Computed values

1. K2S2 in P-62m: r2SCAN+rVV10 and r2SCAN (remark: signs depend on the cell's orientation) piezoelectric charge coefficient d11 -2.5 pC/N
2. ZnO in R3m: r2SCAN (remark: signs depend on the cell's orientation) piezoelectric charge coefficient d15 -12.1 pC/N, piezoelectric charge coefficient d22 -2.6 pC/N, piezoelectric charge coefficient d31 -4.6 pC/N, piezoelectric charge coefficient d33 9.2 pC/N